Calculated properties

iPrOH adsorbed on α-cristobalite SiO2(101) with 4.9 Si-CH3 per nm² (coverage 0.61 per nm², intact) was studied in r2SCAN+rVV10, where its shortest O-H···O hydrogen bond length, from the adsorbate's H to the acceptor equals 2.11 Å.

Within r2SCAN+rVV10, 2,2,6,6-tetramethyl-3,5-heptanedione (enol) adsorbed on Si(100)-(2×1), with one OH and one H on each dimer, and every OH on the same side of the row (associative (non-dissociative) adsorption at 0.42 nm⁻²) is found to have a shortest O-H···O hydrogen bond length, from surface H to acceptor O of 1.67 Å, a largest change in C-O bond length on adsorption of 0.014 Å, a largest change in C-C bond length on adsorption of -0.012 Å and a largest change in O-H bond length on adsorption of -0.010 Å.